Calculated properties

Within PBEsol on r²SCAN geometries, Pd at an W site in a-W$_{50}$Si$_{20}$N$_{30}$ (mean over sites) (remark: not checked against measurements; a learned potential made the glass) is found to have a substitution energy (against bulk Pd and bulk W) of 0.63 eV.
Within harmonic transition-state theory on optB88-vdW//rev-vdW-DF2, the elementary step Al(CH$_3$)$_2$Cl* → Al(CH$_3$)$_2$* + Cl* on the Cl-precovered (10.0 per nm²) Al-terminated Al$_3$Ti(110) surface (1.4 nm² cell) (remark: the same calculation in rev-vdW-DF2 missed its lab check on clean surfaces' barriers; the surface itself rearranges; counts from the reactant's rearranged layer; may include a further rebuilding of the surface; may be too fast, as any rise to the separated fragments isn't counted) is found to have a log10 of the reaction probability per collision from the gas (300 °C, if the layer doesn't block it) of -30.3.
Within r²SCAN+rVV10, Pca2₁ ZrO$_2$ with Ba on 6.25% and Nb on 12.5% of the cation sites (stress-free, one quasi-random Zr26Nb4Ba2O64 cell) (remark: not checked against measurements) is found to have a Hill bulk modulus of 174 GPa and a Hill shear modulus of 92 GPa.
Within PBEsol at r²SCAN's lattice, the complex formed by O at a substitutional site and O at a substitutional site in diamond (carbon) (charge -2, C2h symmetry, atom: the other of the defect's two O, with 2 C as neighbours) is found to have a single-atom (Einstein) wavenumber (stiffest axis, with all other atoms held) of 959 cm-1.
A Ga atom (bonded to 4 O; 2.48 Å from the defect) at interstitial H (charge +1; as a hydroxyl; nearest metals Ga at 2.4 Å, Ga at 2.5 Å, Ga at 2.7 Å, Ga at 3.1 Å and Ga at 3.4 Å) in a-Ga-Zn-O (cation ratio Ga:Zn = 5:1) was studied in r²SCAN (remark: not checked against measurements; a learned potential made the glass; includes a lasting rearrangement of the glass; without the cell's charged background, about 0.2 eV higher per unit of positive charge; with the core hole its sign may differ), where its initial-state Ga 1s binding-energy shift (relative to its element's mean in the defect-free film) equals 0.15 eV and its initial-state Ga 1s binding-energy shift (relative to the same atom without the defect) equals 0.21 eV.
The reaction As-As + HCl → As-Cl + H-As of one molecule with one As-As bond in glassy As$_2$Se$_3$ (at one 2.48 Å bond picked as typical, with the attacked As bonded to 2 Se and 1 As, and the leaving As to 2 Se and 1 As at angles of 97° and 102° to the bond) was studied in r²SCAN+rVV10 (remark: this method missed its lab check on reaction energies; a learned potential made the glass; the attacked bond doesn't fully break), where its free energy of reaction (each gas at 1 bar, 25 °C) equals 0.84 eV, its free energy of reaction (each gas at 1 bar, 400 °C) equals 1.41 eV and its free energy of reaction (each gas at 1 bar, 900 °C) equals 2.13 eV.
Within LAK on r²SCAN geometries, an O atom (bonded to 2 In and 1 Zn; to 2 In and 2 Zn without the defect; 2.88 Å from the defect) at an O vacancy with one H 2.9 Å away (charge -1; as H on metal; the missing O was bonded to 1 In and 3 Zn; the metals nearest to the vacant site are Zn at 1.5 Å, Zn at 1.6 Å, Zn at 1.9 Å, In at 2.7 Å and In at 2.9 Å) in a-In-Zn-O (cation ratio In:Zn = 1:2) (remark: such values missed their lab check; a learned potential made the glass; metals trap two of the electrons, and in HSE06 such forms are almost never as stable as charge +1) is found to have a quadrupole coupling C_Q of ¹⁷O of 3.52 MHz.
The recoil ejection of WF from the surface of (110) surface of tungsten, initially bare, with 7.1 fluorine atoms added per square nanometer (kick along the outward normal to the group WF as a whole with ligands that it shared with its neighbours, which has 10 W-W, 1 W-F and 1 F-W bonds to the surface and whose W lies 1.55 Å below the highest atom, 0.85 nm² cell at 0 K) was studied in RPBE on r²SCAN geometries (remark: the same calculation in r2SCAN missed its lab check on differences between elements' cohesive energies), where its frozen-atom removal energy (to take neutral WF far away with every atom frozen) equals 8.58 eV.
An In atom (bonded to 6 O; 3.16 Å from the defect) at an O vacancy holding two H (charge 0; as two H on metals; the missing O was bonded to 2 In and 2 Ga; nearest metals Ga at 1.6 Å, Ga at 1.9 Å, In at 2.9 Å, In at 3.4 Å and In at 3.5 Å) in amorphous In-Ga-Zn oxide (In:Ga:Zn = 3:2:1) was studied in r²SCAN (remark: not checked against measurements; a learned potential made the glass; includes a lasting rearrangement of the glass; with the core hole its sign may differ), where its initial-state In 1s binding-energy shift (relative to its element's mean in the defect-free film) equals 0.69 eV and its initial-state In 1s binding-energy shift (relative to the same atom without the defect) equals 0.30 eV.
The complex formed by a La atom occupying a Hf lattice site and a La atom occupying a Hf lattice site in zircon-type hafnium(IV) silicate (charge 0, spin 1, about C1 symmetry, nucleus: O with 1 Si at 1.65 Å and 2 Hf at 2.17 to 2.29 Å, 2.26 Å from the atom with the most spin) was studied in HSE06 (remark: the defect's images may have set the spin's place), where its net p spin on the atom (in its PAW sphere) equals 0.278 electrons.
Within DD-PBE0 on r²SCAN geometries, interstitial Rh in a-C:H (36 at.% H) (charge +1, Fermi level at mid-gap, mean over cells' lowest sites) (remark: not checked against measurements; the glass is a bond-switching model; the glass settled further in some cells) is found to have a solution energy (against a free Rh atom) of -1.84 eV.
Sc solute at the Σ5 (210)[001] STGB in bcc Mo (substituting for Mo, 1.13 solute atoms per nm²) was studied in LAK + Landauer transport (remark: the same calculation in r2SCAN missed its lab check on pure metals' clean boundaries; may not be converged), where its specific resistance added to the clean boundary's equals 0.022 fΩ m², its specific resistance equals 1.01 fΩ m², its mean electron reflection probability equals 54.2 % and its Landauer conductance per area equals 0.5348 ×10¹⁵ S/m².